Calculated properties

* monoclinic ZrO2 in P21/c, Y on Zr's site next to a vacancy of O, charge +1, on the O site with 3 Zr at 2.05 to 2.16 Å, atom: Y with 6 O at 2.16 to 2.31 Å, part of the defect: DFT-r2SCAN net Bader charge on Y in the ground state 2.21 e
* CH3CCHC(CH2)O on Al-terminated NiAl(100): r2SCAN+rVV10//rev-vdW-DF2 (remark: the same calculation in rev-vdW-DF2 missed its lab check) formation energy relative to CH4(g), H2O(g) and H2(g) 3.43 eV
* sinoite (disilicon dinitride oxide), manganese substitutional on silicon, charge -2, spin 5/2, about C1 symmetry, nucleus: Si with 1 O at 1.64 Å and 3 N at 1.65 to 1.75 Å, 3.07 Å from the atom with the most spin: PBEsol on HSE06 geometries (remark: the isotropic part lacks core polarization) isotropic part of the ²⁹Si hyperfine tensor -4.09 MHz, b(²⁹Si) (A∥ = a + 2b) -0.49 MHz
* hydroxylated α-Al2O3(0001) surface with 15.3 bridging OH groups per nm², Hf atom (in a molecule with no bond to the surface; bonded to O and 11 C) of intact adsorbed Hf(MeCp)2Me(OMe), coverage 0.73 per nm²: r2SCAN on r2SCAN+rVV10 geometries Hf Bader charge (ground state) 2.20 e, Bader charge of Hf with the core hole (hole charge included) 2.11 e, increase in the adsorbate's Bader electron population with the core hole (an overestimate of the charge transfer) 0.06
* GaP (gallium monophosphide), silicon substitutional on gallium adjacent to a missing gallium atom, charge +1, spin 3/2, about Cs symmetry, nucleus: P with 4 Ga at 2.36 to 2.37 Å, 3.79 Å from the atom with the most spin, mean of 2 alike: r2SCAN on HSE06 geometries (remark: the ground state is unsure) ∫(ρ↑ − ρ↓) dV over the atom's Voronoi cell 0.051 electrons
* polar orthorhombic (Pca21) HfO2 with La on 6.25% of the cation sites and Ta on 6.25% of the cation sites, (001) film at +2% biaxial strain, one quasi-random Hf28La2Ta2O64 cell, uniform polarization reversal through the tetragonal structure: r2SCAN+rVV10 (remark: not checked against measurements; the path passes a structure below both polar states; the tetragonal structure is no minimum here, so the path may pass by others) activation barrier for ferroelectric switching 38.6 meV per formula unit
* HfSSe (S-Hf-Se from the top) on GaSe in the AbbA BaC stacking, sites lettered from the bottom, anions in capitals, strained to a common lattice: rev-vdW-DF2 (remark: not checked against measurements; sensitive to the choice of valence shells) vdW gap d_vdW (atomic plane to atomic plane) 3.226 Å
* acetylacetone (enol) adsorbed on bare TaC(100), coverage 0.78 per nm², intact: r2SCAN+rVV10 substrate deformation energy E_def,sub 0.93 eV, adsorbate distortion energy 3.04 eV, adsorbate-slab interaction energy, excluding deformation energies -6.04 eV, dispersion component of the adsorption energy from the nonlocal correlation functional -0.64 eV
* GaN (gallium mononitride), iron substitutional on gallium adjacent to the nitrogen self-interstitial, charge 0, Cs symmetry, local vibrational mode: the highest of 4, mainly a stretch of N-N: RPBE at r2SCAN's lattice harmonic wavenumber 1267 cm⁻¹
* Ni2Si (dinickel silicide) in #62, Ru impurity, rich limits set by the pure elements or spontaneous vacancies, ignoring other compounds: PBEsol on r2SCAN geometries (remark: not checked against measurements) equilibrium interstitial diffusion activation energy Q in the Ni-rich limit, measured from its lowest-energy site 4.96 eV, equilibrium interstitial diffusion activation energy Q in the Si-rich limit, measured from its lowest-energy site 5.90 eV
* wurtzite AlN alloyed with Ca and Ti at 8.33% and 8.33% of the cation sites, respectively, (0001) film at -2% biaxial strain, one quasi-random Al40Ca4Ti4N48 cell, uniform polarization reversal through the layered hexagonal structure: HSE06 on r2SCAN+rVV10 geometries theoretical electronic band gap (at the transition state) 2.26 eV
* Ni(iPr-amd) adsorbed on Al-terminated Ni2Al3(10-11), iPr-amd: N,N'-diisopropylacetamidinate: RPBE//rev-vdW-DF2 (remark: the same calculation in rev-vdW-DF2 missed its lab check) formation energy relative to Ni(s), CH4(g), NH3(g) and H2(g) 7.38 eV
* gas-phase dissociative electron attachment e⁻ + SbH2(NHtBu) → SbH(NHtBu)⁻ + H: CCSD(T)//ωB97X-D3(BJ) (remark: not checked against measurements) Eth (thermochemical, 0 K) 1.50 eV
* CNH2(ads) → NH2(ads) + C(ads) on mixed-terminated (Si/Ti) Ti5Si3(0001): r2SCAN+rVV10//rev-vdW-DF2 (remark: the same calculation in rev-vdW-DF2 missed its lab check; run without spin, with rev-vdW-DF2's change with spin added; the program warned about an electronic state; a lower path, on which other bonds change too, may exist) Ea from the adsorbed reactant 1.27 eV
* the reactant complex of the gas-phase protolysis Ru(acac)2(CO)2 + N2H4 → Ru(NH2NH)(acac)(CO)2 + Hacac, singlet; Hacac: acetylacetone (enol), acac: acetylacetonate: ωB97X-D3(BJ) entropy with respect to the infinitely separated reactants (298 K, 1 bar) -158.5 J/(mol K), q_Hirshfeld (first reactant fragment) -0.16 e
* surface reaction NH3_ads + I_ads → NH2_ads + HI_ads on Si-terminated Mo5Si3(110): RPBE//rev-vdW-DF2 (remark: not checked against measurements) energy of reaction with all species adsorbed separately 1.23 eV
* Hf at the Mo/α-Al2O3 coincidence phase boundary, (110) plane of Mo against the Al-terminated (0001) plane of α-Al2O3, one solute atom per 0.77 nm², matched at 11:4 surface cells, rotated by 7.1°, Al2O3 strained by 2.4% and -3.9%: DFT-PBEsol (remark: the same calculation in r2SCAN missed its lab check; an idealized interface, with no sites tried inside the Al2O3; the cell's two interfaces act on each other across the thin layer) free-surface minus interface segregation energy per solute atom (Rice-Wang, negative = embrittling), with the solute on the Mo fracture surface 0.92 eV
* F-terminated wurtzite ZnO(10-10) with 11.9 F/nm², ligand transfer F* + Sn(CH3)4 → CH3* + SnF(CH3)3, which hands CH3 to a top Zn atom (originally bonded to 4 F and 1 O), 1.34 nm² cell: HSE06-D3(BJ)//r2SCAN+rVV10 (remark: not checked against measurements; the surface is metastable, as it has a lower form) adsorption energy before reaction (negative if bound) -0.54 eV, ΔE_rxn (separated reactants → separated products) 0.51 eV, reaction energy before product desorption, relative to the separated reactants -0.41 eV, desorption energy of the gaseous reaction product 0.92 eV, net reaction energy including product desorption, relative to the separated reactants, for the lowest-energy surface form found 0.41 eV
* Si–O bond scission in SiF3-OSiH3, a molecular model of SiO2, via acidic hydrolysis with H3O⁺ in water, 6 further explicit waters, etchant at 1 mol/L, associative path: ωB97M-V/C-PCM//B3LYP-D4 (remark: this method missed its lab check; the change with temperature is unreliable; rough, as its top isn't a saddle; probably too high, as the hydronium must stay beside the bond) common logarithm of the transition-state theory (TST) rate per bond per second in 1 molar etchant at 80 °C 3.0, common logarithm of the transition-state theory (TST) rate per bond per second in 1 molar etchant at 160 °C 3.1
* polar Pca2_1 HfO2(111) slab between the (0001) faces of two ruthenium electrodes shorted together, 6 cation planes thick, hcp Ru strained to fit the film, abrupt single-domain model, polarization counted from cubic fluorite, polarized from bottom to top, with one O vacancy just above cation plane 4 from the bottom (by its place in the cubic fluorite), on a site that is fourfold in the bulk, one per 45 Å², neutral cell: r2SCAN+rVV10 (remark: not checked against measurements) uncorrected E_vac relative to O2 at 0 K 6.75 eV, electrons transferred from defect to bottom-electrode atoms (Bader) 0.01, defect-induced change in total Bader electron population of the top electrode's host atoms 0.04
* wurtzite InN in P63mc, interstitial O, charge +1, 1 unpaired electron, no free-carrier scattering, 1e20 defects/cm³: r2SCAN + T-matrix and Boltzmann transport (remark: this method missed its lab check on dopants that give free carriers; the defect's scattering is probably a little low; leaves out scattering by the defect's spin or reorientation; rough, as an atom is too loosely held to be harmonic) mean phonon relaxation rate due to defect scattering at 0.5 THz 0.019 ns⁻¹, mean phonon relaxation rate due to defect scattering at 1 THz 0.49 ns⁻¹, mean phonon relaxation rate due to defect scattering at 1.5 THz 5.9 ns⁻¹, mean phonon relaxation rate due to defect scattering at 2 THz 64 ns⁻¹, mean phonon relaxation rate due to defect scattering at 3 THz 57 ns⁻¹, mean phonon relaxation rate due to defect scattering at 4 THz 38 ns⁻¹
* m-ZrO2(010) with TiN(001) top and bottom electrodes and 5.5 additional O atoms per nm², added F atom (bonded to 5 Ti at 2.18 to 2.41 Å; in the electrode's outer plane) at F on N's site (in the electrode's outer plane) in a stack: r2SCAN ΔSCF (remark: atoms' shifts narrowly missed their lab check; one small model of the interface; the oxide's binding energies are probably too high) F 1s XPS peak position in binding energy (EF = 0, calibrated to one measured peak) 685.76 eV
* surface reaction CO(ad) → C(ad) + O(ad) on Mo(110) with coadsorbed iodine at 6.2 atoms/nm², 1.12 nm² cell: rev-vdW-DF2 (remark: not checked against measurements) energy of reaction with all species adsorbed separately -1.32 eV
* near-interface H interstitial in HfO2/Ge(001), 3.9 Å into the Ge from interface 1, the upper (001) face of Ge against HfO2, bonded to 1 Ge at charge +1, bonded to 1 Ge at charge -1: HISS (remark: one site in one model; a metastable level in HSE06; its depth differs with its charge; the same calculation in HSE06 missed its lab check) ε(0/-1) − E_VBM, Ge 0.68 eV